First-principles data

Crystal  Method  Remark  BDE at 0 K [eV]
the gas-phase dissociation Zr(NEtMe)3 → Zr(NEtMe)2 + NEtMe  PBE0-D3(BJ)//ωB97X-D3(BJ)  not checked against measurements; a ground state's spin is unsure  3.74
gas-phase dissociation GeMeEt → GeEt + CH3  CCSD(T)//ωB97X-D3(BJ)  not checked against measurements  2.74
gas-phase dissociation MgCl(OiPr) → MgCl + OiPr  ωB97M-V//ωB97X-D3(BJ)  not checked against measurements  4.12
gas-phase dissociation BMe2(NMe3) → BMe(NMe3) + CH3  B2GP-PLYP-D3(BJ)//ωB97X-D3(BJ)  not checked against measurements  3.68
dissociation of gaseous (MgF2)2 into its monomers  ωB97M-V//ωB97X-D3(BJ)  not checked against measurements  2.52
gas-phase dissociation GaMe2(SiCl3) → GaMe2 + SiCl3  r2SCAN-D4//ωB97X-D3(BJ)  not checked against measurements  2.91
reaction Co(SiH3)(CO)2(g) → Co(CO)2(g) + SiH3(g)  ωB97M-V//ωB97X-D3(BJ)  not checked against measurements; the double hybrid and the other functionals disagree; a ground state's spin is unsure  1.98
gas-phase dissociation SiF(NMe2) → Si(NMe2) + F  CCSD(T)//ωB97X-D3(BJ)  not checked against measurements  6.32